First-principles data

Compound & System & Functional & Remark & Log10 of the net rate per site in s⁻¹, ignoring competing reactions (150 °C) & Log10 of the net rate per site in s⁻¹, ignoring competing reactions (250 °C) & Log10 of the net rate per site in s⁻¹, ignoring competing reactions (350 °C) \\
\hline
amorphous HfO$_2$ surface bearing 6.7 OH groups per nm² & reaction O-H* + HfCp(NMe2)3 → O-Hf(C5H5)(NMe2)2* + HNMe2 (HfCp(NMe2)3 = (cyclopentadienyl)tris(dimethylamido)hafnium) at a full inhibitor layer of trimethoxy(phenyl)silane (bound by SiPh(OMe)3 + H* → SiC8H11O2* + CH4O; 2.5 per nm²), 1.19 nm² periodic slab, gas held at 10 Pa & transition-state theory on rev-vdW-DF2//r2SCAN+rVV10 & not checked against measurements; a structure isn't fully relaxed; from a constrained structure, not a true saddle; one patch of a glass that a learned potential made; the final products' energy is unknown; with estimated vibrations & -73.0 & -60.4 & -51.9 \\